## NiCo₂Si₆ [P3̄m1, trigonal], (101̄0)-oriented surface, 9.8 Å thin film
DFT (PBEsol) results
mean NN distance: 2.271 angstrom
vertical distance between the film's topmost and bottommost nuclei: 8.623 angstrom
shortest interatomic distance: 2.242 angstrom

## hexagonal close-packed Pd, (101̄0)-oriented surface, 14.1 Å thin film
DFT (PBEsol) results
mean NN distance: 2.695 angstrom
vertical distance between the film's topmost and bottommost nuclei: 12.22 angstrom
shortest interatomic distance: 2.676 angstrom

## In₂CS [R3m, rhombohedral], (112̄0)-oriented surface, 7.6 Å thin film
DFT (PBEsol) results
mean NN distance: 2.231 angstrom
vertical distance between the film's topmost and bottommost nuclei: 6.020 angstrom
shortest interatomic distance: 2.100 angstrom

## InTe [P6̄m2, hexagonal], 2D form, 1 ML
PBE+D3(BJ) results
mean NN distance: 2.815 angstrom
thickness between the outermost atoms: 5.596 angstrom
unit-cell parameter a: 4.293 angstrom

## ordered Ta₀.₅Nb₀.₅N [Imm2, orthorhombic], (100)-oriented surface, 4.3 Å thin film
DFT (PBEsol) results
mean NN distance: 2.071 angstrom
vertical distance between the film's topmost and bottommost nuclei: 2.870 angstrom
shortest interatomic distance: 2.044 angstrom

## NbMnAs₂, (101̄0) thin film, approximately 9 Å thick, with P on the outermost As sites
DFT (PBE) results
mean NN distance: 2.482 angstrom
thickness between the outermost atoms: 8.075 angstrom
nearest-neighbor distance between a substituted site and the rest of the film: 2.431 angstrom

## AlScY₂N₄ [R3̄m, rhombohedral], (112̄0)-oriented surface, 4.9 Å thin film
DFT (PBE) results
mean NN distance: 2.118 angstrom
vertical distance between the film's topmost and bottommost nuclei: 3.449 angstrom
shortest interatomic distance: 1.868 angstrom

## ordered In₀.₅Ga₀.₅Se [R3m, rhombohedral], 2D form, 2-layer
PBE+D3(BJ) results
mean NN distance: 2.574 angstrom
thickness between the outermost atoms: 13.26 angstrom
average layer spacing d_avg: 8.137 angstrom

## Ag, (111)-oriented surface, 18.7 Å thin film
DFT (PBEsol) results
mean NN distance: 2.852 angstrom
vertical distance between the film's topmost and bottommost nuclei: 16.28 angstrom
shortest interatomic distance: 2.850 angstrom

## NbW3 [Cmmm], (010) surface, 9.0 Å film
DFT (PBEsol) results
mean NN distance: 2.694 angstrom
vertical distance between the film's topmost and bottommost nuclei: 6.806 angstrom
shortest interatomic distance: 2.660 angstrom

## TaW2N3 [P-62c], (10-10) surface, 8.7 Å film
DFT (PBE) results
mean NN distance: 2.144 angstrom
vertical distance between the film's topmost and bottommost nuclei: 7.086 angstrom
shortest interatomic distance: 2.087 angstrom

## NbTaLi₂O₆ [R3̄, rhombohedral], (112̄0)-oriented surface, 5.2 Å thin film
DFT (PBE) results
remark: doubtful: the cells may differ in a second way, such as a distortion that only some of them made, so their differences needn't come from the stated change
mean NN distance: 1.883 angstrom